Computed values

Within PBEsol, Sc5CoGa4 [P4/mmm] (-2% biaxial strain in the (001) plane) (remark: doubtful) is found to have an energy relative to the unstrained structure of 2.889 meV per atom. Within SCAN, MgLi2SiTe4 [I-42m] is found to have an E_f of -0.69 eV atom⁻¹. Pd6NiAu [P4/mmm] (spins alternating (001) planes) was studied in r2SCAN (remark: doubtful), where its net magnetic moment μ equals 0.00 μB per atom. ordered Ta1.5Nb0.5O5 [Cm] (at 4 GPa) was studied in evGW0@r2SCAN, where its calculated energy gap equals 3.47 eV. Rh5Co7 [P3m1] was studied in PBEsol, where its E_f equals 0.07 eV atom⁻¹. Within SCAN, Zr3Se5Te [R3] (-4.5% biaxial strain in the (0001) plane, other dimensions held) is found to have a calculated energy gap of 0.00 eV. Within r2SCAN, Ba3Sn2O7 [Cmmm] (-0.8% biaxial strain in the (100) plane) is found to have a calculated energy gap of 2.54 eV. Tl2SnF2Cl4 [C2/m] (+1% biaxial strain in the (001) plane) was studied in rev-vdW-DF2, where its effective mass of electrons equals 0.84 m0.